{"compound": "low-density a-InGaZnO4 model with ρ = 4.75 g·cm⁻³", "system": "Zn atom (neighbours O at 1.94, 1.98, 1.99 and 2.44 Å; H at 1.78 Å; nearest metal Ga at 2.92 Å; 1.78 Å from the defect) at an O vacancy holding two H (charge 0; as two H on metals; the missing O was bonded to 2 In and 1 Zn; nearest metals In at 2.1 Å, In at 2.5 Å, Zn at 2.5 Å, Zn at 2.6 Å and Zn at 3.7 Å)", "method": "r2SCAN", "remark": "such values missed their lab check; a learned potential made the glass", "⁶⁷Zn NQCC (C_Q) [MHz]": 14.3, "quadrupole asymmetry parameter η": 0.77}